HSE run on diamond cubic Si (space group Fd-3m), interstitial Tc, charge -1, spin 1, about Td symmetry, nucleus: Si with 4 Si at 2.35 to 2.38 Å and 1 Tc at 2.72 Å, 2.72 Å from the atom with the most spin, mean of 6 alike (remark: sensitive to the k-mesh; the isotropic part lacks core polarization) finished: eigenvalue of A(²⁹Si) closest to zero = 11.5 MHz, median-magnitude eigenvalue of A(²⁹Si) = 13.1 MHz, ²⁹Si HF tensor principal value Aii (largest in magnitude) = 13.4 MHz
harmonic transition-state theory on RPBE//rev-vdW-DF2 run on elementary step Al(C2H5)3* + TiI4* → Al(C2H5)3I* + TiI3* on the Al-terminated (110) surface of γ-TiAl (remark: only an estimate, as no saddle converged) finished: log10 of the reverse rate constant in s⁻¹ at 300 °C, per site at unit coverages = 1.7
r2SCAN+rVV10 run on amorphous Si3N4 surface with 4.3 NH2 nm⁻² and 4.3 NH nm⁻², inhibitor layer of butylamine (bound by BuNH2 → C4H11N*), inhibitor coverage 0.9 nm⁻² (molecules), 1.16 nm² cell (remark: one patch of a glass that a learned potential made; sensitive to the site; the slab has a lower form) finished: A_vdW/A_surface, with A_vdW the area covered by the molecules' van der Waals spheres = 0.25, maximum gap diameter, d_max = 8.0 Å, average height of each molecule's highest atom above the surface = 4.2 Å
HSE run on interstitial chlorine in amorphous indium gallium oxide (In:Ga = 1:1), site where it sits as a chloride ion in charge state -1, Cl bonded to Ga at 2.24 Å and In at 2.49 Å, EF at the CBM, relative to ½Cl2 (remark: a learned potential made the glass; not checked against measurements; one site in one model) finished: formation energy of the defect in the -1 charge state = -0.33 eV